Q: What does r2SCAN+rVV10 give for Pca2₁ HfO₂ with 3.12% Sr on cation sites, compensated by vacancies on 1.56% of O sites ((111) film at -3% biaxial strain, one quasi-random Hf31SrO63 cell, lowest unconstrained path found for polarization reversal in 32 formula units)?
A: The volume per cation site (at the transition state) is 32.27 Å³ and the computed band gap (at the transition state) is 4.18 eV.

Task: estimate the LAK on r2SCAN geometries result for an In atom (bonded to 5 O; to 6 O without the defect; 2.37 Å from the defect) at an O vacancy (charge 0; the missing O was bonded to 4 In; nearest metals In at 1.7 Å, In at 2.1 Å, In at 2.2 Å, In at 2.4 Å and Ga at 3.4 Å) in a-InGaZnO (In:Ga:Zn = 3:1:2) (remark: such values missed their lab check, which had only other elements; a learned potential made the glass; includes a lasting rearrangement of the glass).
Answer: quadrupole coupling C_Q of ¹¹⁵In 166 MHz

Task: estimate the r2SCAN+rVV10 result for ferroelectric Pca21-phase Hf₀.₅Zr₀.₅O₂ with uncompensated V_O (3.12% of O sites) (stress-free, one quasi-random Hf16Zr16O62 cell, uniform polarization reversal with oxygen crossing the cation planes, through Pbcm).
Answer: volume per cation site (at the transition state) 32.28 Å³ and computed band gap (at the transition state) 2.08 eV

Task: estimate the DFT-r2SCAN result for an Y vacancy (V_Y) in hexagonal Al₃Y in P6₃/mmc (remark: not checked against measurements; a lower path may exist).
Answer: migration volume (along c) 6.4 Å³ and magnitude of the saddle's imaginary frequency (along c) 2.6 THz

Q: What does RPBE ΔSCF on r2SCAN+rVV10 geometries give for a C atom (in C4F6; bonded to F and 2 C; one of 2 alike) of reacted octafluorocyclobutane (split into C4F6 (on Ta) and 2 × F (on Ta)) on uncovered, distorted (100) face of TaN in its cubic phase (coverage 0.65 per nm²) (remark: its lab check passed, but had no case like this; the thin slab distorts; the surface is metastable, as it has a lower form; the slab is probably too thin, so it may be 0.4 eV off; other products may be lower)?
A: The core-level C 1s binding energy (from the Fermi level, calibrated to one measured line) is 287.65 eV.

Task: estimate the DFT-HSE06 result for Mo substituting for Si (Mo_Si) in 4H-SiC (on the 2a site with 4 C neighbours at a mean 1.88 Å).
Answer: zero phonon line (electron capture at charge +1) 1.95 eV, relaxation energy (electron capture at charge +1) 0.34 eV, mean phonon energy (electron capture at charge +1) 96 meV, lower bound on the Huang Rhys factor (electron capture at charge +1) 3.6, classical barrier to nonradiative capture (electron capture at charge +1) 1.88 eV and emission peak if radiative (electron capture at charge +1) 1.61 eV

Task: estimate the DFT-r2SCAN result for an O atom (bonded to 1 In, 2 Ga and 1 Zn; 2.97 Å from the defect) at interstitial H (charge -1; as a hydroxyl; nearest metals Zn at 2.4 Å, In at 2.7 Å, In at 2.8 Å, Ga at 2.9 Å and In at 3.1 Å) in amorphous In-Ga-Zn oxide (In:Ga:Zn = 2:2:1) (remark: not checked against measurements; a learned potential made the glass; metals trap two of the electrons, and in HSE06 such forms are almost never as stable as charge +1; without the cell's charged background, about 0.2 eV higher per unit of positive charge; with the core hole its sign may differ).
Answer: initial-state O 1s binding-energy shift (relative to its element's mean in the defect-free film) 0.14 eV and initial-state O 1s binding-energy shift (relative to the same atom without the defect) -0.15 eV

Task: estimate the HSE06 on r2SCAN geometries result for the non-dissociated 60° dislocation in cubic C in Fd-3m (Burgers vector 1/2⟨110⟩, line along ⟨110⟩, glide plane (111), core structure: glide set, with a 5/7 ring and its core atoms paired along the line, dipole array with cores 12 Å apart) (remark: not checked against measurements).
Answer: line energy (core and elastic parts) 3.812 eV/Å

Q: What does PBE0-D3(BJ)//ωB97X-D3(BJ) give for the gas-phase dissociation ZrF2(NMe2) → ZrF(NMe2) + F (remark: not checked against measurements; a ground state's spin is unsure)?
A: The bond dissociation energy at 0 K is 6.86 eV.

Q: What does r2SCAN+rVV10 give for the reaction Si-N + HF → Si-F + H-N of one molecule with one Si-N bond in Si₂N₂O with an amorphous structure (at one 1.75 Å bond picked as typical, with the attacked Si bonded to 2 O and 2 N, and the leaving N to 3 Si at angles of 131° and 132° to the bond) (remark: not checked against measurements; a learned potential made the glass)?
A: The energy of the molecule beside the bond before it reacts (relative to the free gas and the empty glass) is -0.38 eV.

Task: estimate the PBE0-D3(BJ)//ωB97X-D3(BJ) result for gaseous GaMe(nPr) (name: methyl(propyl)gallium) (remark: not checked against measurements).
Answer: vertical ionization energy 6.78 eV, adiabatic ionization energy 5.72 eV, vertical electron affinity 0.47 eV, adiabatic electron affinity 0.94 eV and anion vertical detachment energy 1.21 eV

Task: estimate the HISS result for a single silicon vacancy near the boundary between SiO₂ and (001) Si₀.₇₅Ge₀.₂₅ epitaxially strained to Si (0.6 Å into the Si0.75Ge0.25 from interface 2, at a site bonded to 2 O + 2 Si) (remark: one site in one model; includes a wider rearrangement of the stack; not converged with the cell's size; the same calculation in HSE06 missed its lab check).
Answer: transition level above valence band of Si0.75Ge0.25 (+1/0) 0.18 eV

Q: What does ωB97M-V//ωB97X-D3(BJ) give for gaseous HfMeCl (name: chloro(methyl)hafnium)?
A: The ground-state spin multiplicity is 1.

Q: What does DFT-r2SCAN give for substitutional H on an O site (H_O) in amorphous InGaZnO₄ quenched at 3 K/ps (charge -1, with H bonded to In at 1.77 Å, In at 2.44 Å, and 2.47 Å from the nearest O) (remark: a learned potential made the glass; this method's wavenumbers just missed their lab check)?
A: The highest harmonic wavenumber of H is 1593 cm-1 and the Bader charge of H is -0.42 e.

Task: estimate the HSE06 (partly with r2SCAN force constants) + T-matrix and Boltzmann transport result for Pd substituting for Al (Pd_Al) in α-Al₂O₃ in R-3c (charge +1, no free-carrier scattering, 1e20 defects/cm³, averaged over directions) (remark: the same calculation in r2SCAN missed its lab check on dopants that give free carriers; the defect's scattering is probably a little low).
Answer: reduction of the lattice thermal conductivity at 300 K 20 % and added thermal resistivity at 300 K 6.7 m K/kW

Q: What does ωB97M-V//ωB97X-D3(BJ) give for the loss of H⁻ from SnHBr on gas-phase electron attachment to leave neutral SnBr (remark: not checked against measurements)?
A: The thermochemical threshold energy at 0 K is 1.73 eV.

Task: estimate the r2SCAN+rVV10 result for one Ga atom on unsupported monolayer h-BN with a hole formed by removing one N and its three neighbours, its 6 rim atoms replaced with O (where it lands, in a periodic sheet of 68 atoms).
Answer: highest filled level relative to the vacuum (on the atom's side) -2.57 eV and lowest empty level relative to the vacuum (on the atom's side) -1.73 eV

Q: What does detailed balance with unit sticking on r2SCAN+rVV10//rev-vdW-DF2 give for AlHI₂ adsorbed on CoAl(110) exposing both Al and Co atoms (remark: the same calculation in rev-vdW-DF2 missed its lab check on binding energies; an adsorbate has partly split; some starts fell apart, so it may be short-lived; the slab's lower magnetic state isn't used)?
A: The log10 of the desorption rate constant in s⁻¹ (200 °C) is -22.7, the log10 of the desorption rate constant in s⁻¹ (300 °C) is -15.8 and the log10 of the desorption rate constant in s⁻¹ (400 °C) is -10.9.

Task: estimate the HSE06 on r2SCAN+rVV10 geometries result for the 180° domain wall on (11-20) in R3c LiTaO3 (the Y wall, at +1% biaxial strain across the polar axis) (remark: not checked against measurements).
Answer: computed band gap (of a single domain, on the supercell's k-mesh) 5.41 eV, computed band gap (with the walls, on the supercell's k-mesh) 5.08 eV, valence band edge relative to a single domain's 0.06 eV and conduction band edge relative to a single domain's -0.28 eV

Task: estimate the DFT-HSE06 result for oxygen vacancy (V_O) close to the interface between amorphous Al₂O₃ and amorphous InGaZnO₄ (0.4 Å into the amorphous Al2O3 from interface 2, at a site bonded to 2 Al + 2 In) (remark: one site in one model; a metastable level; this method missed its lab check; includes rebonding).
Answer: vertical level above valence band of amorphous InGaZnO4 (charge 0 to +1) 1.19 eV, relaxation energy after the vertical transition (charge 0 to +1) 1.30 eV and mass-weighted displacement ΔQ between the charge states (+1/0) 16.3 amu^½ Å

Q: What does transition-state theory on r2SCAN+rVV10 give for 1-octanethiol adsorbed on clean (0001) surface of ruthenium (1.57 nm² cell, gas at 10 Pa) (remark: crowded by its periodic images)?
A: The log10 of the equilibrium fractional coverage by the intact molecule, ignoring reactions (250 °C) is 0.0.

Task: estimate the r2SCAN+rVV10 result for InMe3 adsorbed on Si(100)-(2×1), with one H on each dimer atom (coverage 0.85 per nm², intact) (remark: at best metastable, as a reacted form is lower in r2SCAN+rVV10).
Answer: net Bader charge on the adsorbate -0.04 e and vacuum level shift on adsorption 0.13 eV

Q: What does HSE06 on r2SCAN+rVV10 geometries give for (Y,Sc):ZrO₂, tetragonal P42/nmc, 6.25% Y plus 6.25% Sc cation-site substitution with compensating vacancies on 3.12% of O sites (stress-free, one quasi-random Zr28Y2Sc2O62 cell) (remark: the same calculation in r2SCAN+rVV10 missed its lab check; a more distorted form of the stress-free polar phase is lower)?
A: The energy relative to the polar Pca21 phase is -15.1 meV per formula unit.

Task: estimate the harmonic transition-state theory on RPBE//rev-vdW-DF2 result for SiH₃CH₃* → CH₃* + SiH₃* on Cu(111) (remark: a lower path, on which other bonds change too, may exist; the reactant is unbound in this method, so this means little).
Answer: log10 of the forward rate constant in s⁻¹ (200 °C) -6.0, log10 of the forward rate constant in s⁻¹ (300 °C) -2.8 and log10 of the forward rate constant in s⁻¹ (400 °C) -0.5